Computed values

[PBE0-D3(BJ)] gaseous HfCp2Me2: dipole moment = 1.89 D, HOMO energy = -6.86 eV, theoretical HOMO-LUMO gap = 6.06 eV, zero-point energy = 627.8 kJ/mol, standard entropy at 298 K = 491 J/(mol K), harmonic wavenumber of the strongest infrared band = 828 cm-1
[rev-vdW-DF2] gaseous C2H4Cl6Si2 (SMILES Cl[Si](Cl)(Cl)CC[Si](Cl)(Cl)Cl), from the crystal with space group P21/c, 2 formula units per primitive cell: dipole moment = 0.00 D, lowest harmonic wavenumber = 17 cm-1, mean Si-Cl bond length = 2.050 Å, mean Si-C bond length = 1.864 Å